Computed values

W4CuGa [I422] was studied in MS2, where its density of states within about 0.2 eV of the Fermi energy equals 0.573 states/eV per atom.
HfZnGa2 [P4/mmm] (on the lattice of TiZnGa2) was studied in DFT-PBEsol, where its density of states within about 0.2 eV of the Fermi energy equals 0.230 states/eV per atom, its avg. Fermi velocity v$_F$ equals 9.333 10⁵ m/s, its polarization-averaged intraband plasma energy equals 6.470 eV, its free-carrier plasma energy in the ab plane equals 6.338 eV, its ω$_p$ ∥ c equals 6.727 eV and its directionally averaged resistivity–mean free path product equals 12.92 10⁻¹⁶ Ω m².
Within DFT-PBEsol, TaRu5Si4 [P4/mmm] (+0.75% biaxial strain in the (110) plane) is found to have a density of states within about 0.2 eV of the Fermi energy of 0.374 states/eV per atom and an average in-plane stress (σ$_{xx}$ + σ$_{yy}$)/2 (tensile > 0) of 2.941 GPa.
Zn$_2$Ba$_2$SiGe [P$\bar{6}$m2] was studied in DFT-r2SCAN, where its density of states within about 0.2 eV of the Fermi energy equals 0.213 states/eV per atom.
Within DFT-PBEsol, inverse perovskite InSc$_3$N (uniaxial strain ∥ [110]: -2.4%) is found to have a density of states within about 0.2 eV of the Fermi energy of 0.451 states/eV per atom, a strain energy of 6.860 meV/atom and a σ$_{uniaxial}$ (tensile > 0) of -5.452 GPa.
AlNi$_2$Mg [Fm$\bar{3}$m] was studied in DFT (LDA), where its density of states within about 0.2 eV of the Fermi energy equals 0.527 states/eV per atom, its avg. Fermi velocity v$_F$ equals 5.965 10⁵ m/s, its G$_{VRH}$ equals 60.92 GPa, its Young's modulus E in the Hill approximation equals 160.5 GPa, its elastic tensor component C$_{11}$ equals 182.8 GPa and its elastic tensor component C$_{12}$ equals 128.3 GPa.
Within r2SCAN+rVV10, NiIrLa [Imma] is found to have a density of states within about 0.2 eV of the Fermi energy of 0.647 states/eV per atom.
GaCuV$_2$ [Pmmm] was studied in optPBE-vdW, where its density of states within about 0.2 eV of the Fermi energy equals 0.902 states/eV per atom and its avg. Fermi velocity v$_F$ equals 2.898 10⁵ m/s.
Al$_3$CoRu$_2$Ti$_3$ [P$\bar{6}$2m] was studied in optB88-vdW, where its density of states within about 0.2 eV of the Fermi energy equals 0.759 states/eV per atom.
Within r2SCAN+rVV10, In$_2$Ag$_3$Au [Pm] is found to have a density of states within about 0.2 eV of the Fermi energy of 0.235 states/eV per atom.
IrCoGe$_2$ [Pmn2$_1$] (uniaxial strain ∥ [010]: -1%) was studied in r2SCAN+SOC, where its density of states within about 0.2 eV of the Fermi energy equals 0.704 states/eV per atom.
Within DFT-r2SCAN, Cu$_2$TaMg [Pmmm] is found to have a density of states within about 0.2 eV of the Fermi energy of 0.572 states/eV per atom, an avg. Fermi velocity v$_F$ of 5.837 10⁵ m/s, a G$_{VRH}$ of 51.35 GPa, a Young's modulus E in the Hill approximation of 134.5 GPa, a Hill-averaged Poisson ratio of 0.310 and a longitudinal wave velocity of the polycrystalline aggregate of 4.484 km/s.
Within SCAN+rVV10, Pd4Se [P-421c] (-2% biaxial strain in the (001) plane) is found to have a density of states within about 0.2 eV of the Fermi energy of 0.424 states/eV per atom, a strain energy of 5.224 meV/atom and an average in-plane stress (σ$_{xx}$ + σ$_{yy}$)/2 (tensile > 0) of -2.846 GPa.
Within DFT-PBEsol, Ge$_6$SiC [R3m] is found to have a density of states within about 0.2 eV of the Fermi energy of 0.085 states/eV per atom.
Within r2SCAN+SOC, Ti$_2$GeC MAX phase is found to have a density of states within about 0.2 eV of the Fermi energy of 0.386 states/eV per atom.
CuNi$_5$ [P4/mmm] was studied in DFT-PBEsol, where its density of states within about 0.2 eV of the Fermi energy equals 1.487 states/eV per atom, its spin polarization P close to the Fermi level equals -73.82 % and its highest spin moment of any atom equals 0.663 μ_B.
Within WC, MoMn2Pt [P4/mmm] is found to have a density of states within about 0.2 eV of the Fermi energy of 0.798 states/eV per atom, an avg. Fermi velocity v$_F$ of 3.924 10⁵ m/s, a spin polarization P close to the Fermi level of -32.53 % and a highest spin moment of any atom of 1.179 μ_B.
GaGeSi$_6$ [R3] was studied in HSEsol+SOC, where its density of states within about 0.2 eV of the Fermi energy equals 0.155 states/eV per atom.
GaPd$_2$La [R$\bar{3}$m] (in the unit cell of LaPd$_2$Sn) was studied in DFT-PBEsol, where its density of states within about 0.2 eV of the Fermi energy equals 0.553 states/eV per atom, its avg. Fermi velocity v$_F$ equals 5.424 10⁵ m/s, its polarization-averaged intraband plasma energy equals 5.070 eV, its free-carrier plasma energy in the ab plane equals 5.770 eV, its ω$_p$ ∥ c equals 3.243 eV and its directionally averaged resistivity–mean free path product equals 12.54 10⁻¹⁶ Ω m².
Within DFT-r2SCAN, Ga$_2$BAlN$_3$Sb [Pm] (in the unit cell of Ga$_2$BAlN$_3$As) is found to have a density of states within about 0.2 eV of the Fermi energy of 0.045 states/eV per atom.
Cu$_2$Pd [C2/m] was studied in WC, where its density of states within about 0.2 eV of the Fermi energy equals 0.346 states/eV per atom.
Within DFT (LDA), AlIr$_2$Sr$_2$Si [P4mm] is found to have a density of states within about 0.2 eV of the Fermi energy of 0.481 states/eV per atom.
Within MS1, Ga$_3$Zn$_3$Hf [R$\bar{3}$m] is found to have a density of states within about 0.2 eV of the Fermi energy of 0.288 states/eV per atom.
Within vdW-DF-cx, dhcp Pd [P63/mmc] is found to have a density of states within about 0.2 eV of the Fermi energy of 2.159 states/eV per atom and an avg. Fermi velocity v$_F$ of 2.374 10⁵ m/s.